rev-vdW-DF2 run on clean (100) facet of ZrN, ordered monolayer of the carboxylic acid C7H6O2 (R-COOH → RCOO* + ½ H2, R = phenyl), 3.18 molecules/nm², 1 per cell (remark: this kind of calculation missed its lab check) finished: monolayer thickness (from the uncoated surface's top atom to the molecules', not counting H) = 6.9 Å
r2SCAN+rVV10 run on 2×1-reconstructed Si(001) with all other surface sites terminated by H, reaction GeH3SiH3(g) → GeH3* + SiH3* (dissociative adsorption) at the two atoms of one dimer (bare Si and bare Si), lateral cell size 2.36 nm² (remark: not checked against measurements) finished: adsorption energy before reaction (negative if bound) = -0.54 eV, reaction energy (from the separated reactants to the product) = -2.71 eV
RPBE on r2SCAN geometries run on tetragonal niobium trialuminide (I4/mmm, No. 139), Os diffusing by the vacancy mechanism, on the Al sublattice, in a pair with one Al vacancy (remark: not checked against measurements; activation energies built on it missed their lab check) finished: migration barrier (within the (001) plane) = 1.26 eV, upper bound on the migration barrier (in all three dimensions) = 1.53 eV, top of the highest hop in which the guest moves (above the lowest guest-vacancy pair) = 1.26 eV
r2SCAN run on amorphous gallium zinc oxide with an atomic Ga:Zn ratio of 5:1, O atom (bonded to 3 Ga; to 4 Ga without the defect; 2.87 Å from the defect) at an O vacancy holding one H (charge +1; as H on metal; the missing O was bonded to 3 Ga and 1 Zn; nearest metals Ga at 1.7 Å, Ga at 2.1 Å, Ga at 2.3 Å, Zn at 2.8 Å and Ga at 3.5 Å) (remark: such values missed their lab check; a learned potential made the glass) finished: quadrupole coupling C_Q of ¹⁷O = -3.50 MHz, field-gradient asymmetry η = 0.76
r2SCAN on HSE06 geometries run on zincblende gallium(III) arsenide, As on the Ga site complexed with Ga on the As site, charge -1, spin 1/2, about C3v symmetry, nucleus: Ga with 3 Ga at 2.39 Å and 1 As at 2.49 Å, part of the defect, 4.03 Å from the atom with the most spin (remark: this charge is never the stable one) finished: net spin on the atom (in its Voronoi cell) = 0.033 electrons
r2SCAN with a full core hole run on amorphous In-Ga-Zn oxide (In:Ga:Zn = 3:2:1), O atom (neighbours Ga at 1.82 Å (which has 4 O), In at 2.15 Å (6 O), In at 2.36 Å (6 O)), defect-free, quenched sample 7, 1 eV broadening, energy scale calibrated to ZnO's measured peak (remark: such values missed their lab check; a learned potential made the glass) finished: onset of the O K-edge absorption (where the cross-section reaches 0.25 Mb) = 531.55 eV, centroid of the O K-edge absorption (over 528 to 548 eV) = 538.12 eV, peak energy of the O K-edge absorption (1st of 3 peaks) = 532.8 eV, peak energy of the O K-edge absorption (2nd of 3 peaks) = 536.9 eV, peak energy of the O K-edge absorption (3rd of 3 peaks) = 539.5 eV
RPBE//rev-vdW-DF2 run on reaction NiCp(NO)* → Ni(Cp)* + NO* on Ni/Si-terminated NiSi(111) precovered with 5.2 CH3 per nm², lateral cell area: 1.16 nm² (remark: the layer rearranges into a higher form than its reference, and a lower one may exist) finished: energy of the transition state relative to the gas-phase reactant = 1.73 eV, energy of the transition state less that on the clean surface, both relative to the gas = 2.75 eV
LDA on r2SCAN+rVV10 geometries run on a shorted capacitor of polar (Pca21) ZrO2 (111) between Ru(0001) electrodes, 6 cation planes thick, hcp Ru strained to fit the film, abrupt single-domain model, polarization counted from cubic fluorite, with 1 O added for each outermost cation at its top interface, polarized toward the top interface (remark: not checked against measurements) finished: out-of-plane electric field in the film (negative if it opposes the polarization) = 2.9 MV/cm
rev-vdW-DF2 run on hydroxylated (-111) surface of monoclinic HfO2 with 2.3 terminal OH/nm² and 2.3 bridging OH/nm², band of the bend of OH bonded to Hf (one mode per cell) at the reacting site before the step O-H* + InMe3 → O-InMe2* + CH4, A_cell = 1.3 nm² (remark: such values missed their lab check in r2SCAN+rVV10) finished: harmonic wavenumber = 679 cm-1
r2SCAN molecular dynamics run on BN (F-43m), recoiling N atom, bonded to 4 B, 184-atom cell at 0 K, kicked along [0.17 -1 0.01], 48° from pointing at a bonded neighbour, on a line that passes 0.6 Å from the N atom 3.6 Å ahead, one trajectory after a recoil of 29.7 eV finished: distance of the struck atom from its site (at 2.78 fs) = 0.55 Å, distance of the struck atom from its site (at 3.92 fs) = 0.75 Å, distance of the struck atom from its site (at 5.13 fs) = 0.94 Å, distance of the struck atom from its site (at 7.86 fs) = 1.31 Å, distance of the struck atom from its site (at 12.18 fs) = 1.77 Å, distance of the struck atom from its site (at 18.11 fs) = 2.14 Å
RPBE//rev-vdW-DF2 run on TiF4 adsorbed on Al-terminated γ-TiAl(110) precovered with 17.5 Al per nm², 1.37 nm² cell (remark: the same calculation in rev-vdW-DF2 missed its lab check on clean surfaces) finished: adsorption energy (negative if bound) = -0.49 eV, change in adsorption energy from the clean surface (positive if weaker) = 1.00 eV
harmonic transition-state theory on rev-vdW-DF2 run on the reaction RuCl4* + H* → RuCl3* + HCl* on Al-terminated RuAl(100) precovered with 16.7 H per nm², 1.07 nm² cell (remark: this method missed its lab check on clean surfaces' barriers; the layer rearranges into a higher form than its reference, and a lower one may exist; it may split as it lands; the barrier may be too high, as the path starts above the reactants' lowest state; only an estimate, as no saddle converged; may be too fast, as any rise to the separated fragments isn't counted; further bonds break past the saddle) finished: log10 of the forward rate constant in s⁻¹ (200 °C, per site at unit coverages) = -30.3, log10 of the forward rate constant in s⁻¹ (300 °C, per site at unit coverages) = -22.8, log10 of the forward rate constant in s⁻¹ (400 °C, per site at unit coverages) = -17.4